First-principles data

When the (10-10) surface of Sr₂CaO₃ [#164] (film 12.3 angstroms in thickness) is calculated with DFT-PBEsol, the E_vac − E_VBM is 3.08 eV.
We ran DFT-PBEsol on a thin (001)-oriented layer of MgRuO₄ (slab thickness of about 10 Å, indexed in the ordered cell, O atoms nearest the surface replaced with S) and found that its mean nearest-neighbour distance is 1.928 angstrom, its out-of-plane distance between the outermost atoms is 10.76 angstrom and its nearest-neighbour separation between a substitutional atom and the host film is 2.131 angstrom.
When a neutral As vacancy (next to 4 Ga) in Ga7AlAs2Sb6 [Cm] (32-atom cell) is calculated with r2SCAN+D4, the calculated highest occupied to lowest unoccupied eigenvalue gap is 0.000 eV.
We ran DFT (LDA) on a Sb-on-S substitution in AsS (arsenic monosulfide) [#12] (on 1 of 24 sublattice sites) (remark: doubtful: it includes the strain energy of another functional's geometry) and found that its ΔE_sub is 0.53 eV.
We ran DFT-r2SCAN on AgAuCdO₄ [#2] and found that its volume is 12.6 A^3/atom.
When a neutral Hf-on-As antisite (site 2 of 2) in Ca3Sc2HfAs6 [C2/m] (36-atom cell, from the pure elements) is calculated with DFT-r2SCAN, the defect formation energy is 2.49 eV.
When LaAuAl₅Ga [#99] is calculated with r2SCAN-L (remark: doubtful: it includes the strain energy of another functional's geometry), the E_form is -0.45 eV atom⁻¹.
We ran r2SCAN+SOC on the (11-20) surface of ZrAuCu [P-6m2] (11.2 Å film) (remark: doubtful: it includes the strain energy of another functional's geometry) and found that its surface energy σ is 1.99 J/m².